| Compound | Space group | Case | Functional | Remark | Result |
|---|---|---|---|---|---|
| In3GaSe4 | I-42m | +1.5% uniaxial strain along [001] | PW91 | doubtful: the gap is so narrow that the bands may be crossed or inverted | calculated minimum vertical band gap 0.033 eV |
| Pt3CoGe2Si2 | Pm, no. 6 | - | rSCAN | - | calculated band gap 0.0 eV |
| manganese boride MnB2 | P6/mmm, no. 191 | (11-20) plane strained biaxially by -3.6% | DFT (r2SCAN) | not the ground state; doubtful; without LO-TO splitting | highest optical phonon frequency at Γ 845 1/cm |
| barium calcium chromium oxide BaCaCr2O6 | P4/mmm, no. 123 | non-spin-polarized | DFT (PBEsol) | - | DOS near EF (about ±0.2 eV) 0.584 states/eV per atom; energy relative to the FM-initialized state 76.91 meV per Cr atom |
| mercury bromide HgBr | I4/mmm, no. 139 | +1.6% uniaxial deformation along [100], cell otherwise fixed | rev-vdW-DF2 | doubtful | hole conductivity effective mass (directional harmonic mean) 0.686 m_e |
| Si4GeSn3 | Cmm2, no. 35 | (001) plane strained biaxially by +1.6% | vdW-DF-C09 | - | DOS near EF (about ±0.2 eV) 0.027 states/eV per atom |
| Sr2NiSi2O7 | P-421m | - | DFT (r2SCAN) | - | maximum site-projected spin moment 1.640 μ_B |
| lutetium tungsten arsenide LuWAs3 | R-3c, no. 167 | external pressure of 2 GPa | SCAN | - | DOS near EF (about ±0.2 eV) 0.595 states/eV per atom |